DFT results

When Sb incorporated on the Bi sublattice in Cs2InBiI6 in R-3, no. 148 (1 in every 4 substituted) is calculated with DFT-LDA (remark: doubtful: it includes the strain energy of another functional's geometry), the substitution energy is 0.34 eV.
We ran r2SCAN+D3(BJ)-ATM on Hf incorporated on the Sn sublattice in NiAs-type PtSn in P63/mmc, no. 194 (1 in every 16 substituted) and found that its DOS within ~0.4 eV of E_F is 0.329 states/eV per atom.